DFT results

[DFT-PBEsol] Si2GeSn in P-4m2, Al substituting for Si, 1 in 16 (remark: doubtful: it includes the strain energy of another functional's geometry): substitution energy = 0.2 eV
[r2SCAN+rVV10] W2Mo2S5Se3 in No. 156, Cl_S (site 4 of 5), 1 out of 15 (remark: doubtful: it includes the strain energy of another functional's geometry): substitution energy = 1.5 eV
[PET-OMat-S (machine-learned potential)] magnesium vanadium bromide (Mg2VBr6) in No. 162, Cd_Mg, 1 out of 6: substitution energy = 1.9 eV
[RPBE+D3] ordered SnS1.5Se0.5 in No. 10, Cl_Se, 1 out of 4 (remark: doubtful: it includes the strain energy of another functional's geometry): substitution energy = -0.5 eV